Computed values

* HgZn2S2Te (space group P3m1, no. 156), V_Hg^0, 24-atom simulation cell, with respect to the elemental phases: GGA-PBEsol (remark: doubtful) energy of formation 1.65 eV
* BaMg6Sn2 (space group P4/mmm, no. 123), V_Ba^0, 36-atom simulation cell, with respect to the elemental phases: HSE (remark: doubtful: it includes the strain energy of another functional's geometry) energy of formation 3.32 eV